Calculations on C₆H₁₄N₄O₆ in P2₁/c, #14 (biaxially strained by +4.5% in the (100) plane, cell otherwise fixed) with HSE06+D3 (remark: doubtful) yield a harmonic mean of the directional hole effective masses of 8.732 mₑ.
Calculations on Ta2PdNi3Al2 in P3m1 with PET-OMat-S (machine-learned potential) yield a cell volume per atom of 14.3 A^3/atom.
With r2SCAN, we obtain for AgCdCO₃H in P-6m2, #187 a density ρ of 5.496 g/cm^3, an average nearest-neighbor distance ⟨d_NN⟩ of 1.622 Å, a lattice parameter a of 5.161 Å, a lattice parameter c of 3.685 Å and an average Ag-site bond length (6 nearest neighbors) of 2.498 Å.
With HSE06, we obtain for La2MnPd3P4 in P-4m2 (remark: not the ground state; doubtful) a Voigt–Reuss–Hill shear modulus of 46.51 GPa, a modulus of elasticity (Hill average) of 122.9 GPa, a single-crystal elastic constant C11 of 181.1 GPa, a single-crystal elastic constant C12 of 83.14 GPa, a single-crystal elastic constant C13 of 84.05 GPa and a single-crystal elastic constant C33 of 168.5 GPa.
Calculations on FeNi5 in P-62m with HLE17 yield a mean density of states in a window of roughly ±0.2 eV centred on E_F of 0.990 states/eV per atom, a DOS spin polarization near E_F of -77.13 % and a largest atomic spin magnetic moment of 3.058 Bohr magnetons.
Calculations on ZrRuCoAl in F-43m with PBEsol yield a mean density of states in a window of roughly ±0.2 eV centred on E_F of 0.162 states/eV per atom, a mean carrier speed at the Fermi energy of 3.432 10⁵ m/s, a Voigt–Reuss–Hill shear modulus of 98.10 GPa, a modulus of elasticity (Hill average) of 252.1 GPa, a single-crystal elastic constant C11 of 333.4 GPa and a single-crystal elastic constant C12 of 126.2 GPa.
Calculations on Te₂O₃F₂ in P-1, #2 (uniaxial strain ∥ [100]: +2.4%) with LDA yield a calculated smallest direct gap of 3.458 eV.
With MACE-MPA-0 (machine-learned potential), we obtain for the Ti-Mn-Ru compound Ti₄Mn₃Ru in Pmmm, #47 a bulk elastic modulus of 171 GPa.
With PET-OMAD-S (machine-learned potential), we obtain for cesium copper silver arsenide (Cs₄CuAgAs₂) in C2/m, #12 a cell volume per atom of 34.1 A^3/atom.
Calculations on double perovskite Sr2AlTaO6 in Fm-3m (+2% uniaxial strain along [110], other dimensions held) with HSE06+BSE yield a ground-state direct-exciton binding energy of 0.715 eV, a reflectance (589 nm) of 13.87 % and a real part of the complex refractive index at 589 nm of 2.187.
Calculations on Ti₂FeIr₂CuGa₂ in P-4m2, #115 (P-4m2 chemical order, 100% hetero-pairs) with PBEsol yield a cell volume per atom of 13.5 A^3/atom.
Calculations on the Au-Sn compound Au₈Sn₃ in C2/m, #12 with r2SCAN yield a cell volume per atom of 19.7 A^3/atom.